At the HSE level, KBaSrYTi₄O₁₂ [P2/c, monoclinic] shows a calculated smallest valence-to-conduction band separation at the same k-point of 6.02 eV, a calculated band gap with SOC of 5.92 eV, a crystallographic density Dx of 3.83 g/cm³ and a signed distance to the hull of all other phases (positive above) of 23 meV per atom.

According to HSE, Ag₂HgSnTe₂Se₂ [C2, monoclinic] has a calculated smallest valence-to-conduction band separation at the same k-point of 0.45 eV and a calculated band gap with SOC of 0.28 eV.

According to HSE, tetragonal Ba₂MgSi₂O₇ has a calculated smallest valence-to-conduction band separation at the same k-point of 6.37 eV, a crystallographic density Dx of 4.24 g/cm³ and a signed distance to the hull of all other phases (positive above) of -20 meV per atom. In experiments on Ba2MgSi2O7 (phase not stated), the density is 4.26 g/cm³ (Eu-doped).

At the HSE level, Ca2ZnSb2 [I-42d] shows a calculated smallest valence-to-conduction band separation at the same k-point of 0.95 eV and a calculated band gap with SOC of 0.33 eV.

According to HSEsol, Li2ZrI6 [P42/mnm] has a calculated smallest valence-to-conduction band separation at the same k-point of 2.09 eV, a calculated band gap with SOC of 2.01 eV, a crystallographic density Dx of 4.73 g/cm³ and a signed distance to the hull of all other phases (positive above) of 51 meV per atom.

According to HSE, KGaS2 [I-42d] has a calculated smallest valence-to-conduction band separation at the same k-point of 3.72 eV.

According to r2SCANh, Cs₃NaCu₂Te₂S [Cmcm, orthorhombic] has a calculated smallest valence-to-conduction band separation at the same k-point of 2.48 eV, a crystallographic density Dx of 3.60 g/cm³ and a signed distance to the hull of all other phases (positive above) of 126 meV per atom.

According to HSE, Be2PoTe [Pna21] has a calculated smallest valence-to-conduction band separation at the same k-point of 2.68 eV.

At the r²SCAN level, Na6SbAsO6 [Fmm2] shows a calculated smallest valence-to-conduction band separation at the same k-point of 3.42 eV.

According to HSE, Be₈Se₉ [C2/c, monoclinic] has a calculated smallest valence-to-conduction band separation at the same k-point of 3.08 eV.

At the HSE level, CaMgCd₂S₄ [Pc, monoclinic] shows a calculated smallest valence-to-conduction band separation at the same k-point of 3.34 eV and a calculated band gap with SOC of 3.33 eV.

According to HSE, SrPtO₃ [Pnma, orthorhombic] has a calculated smallest valence-to-conduction band separation at the same k-point of 1.75 eV.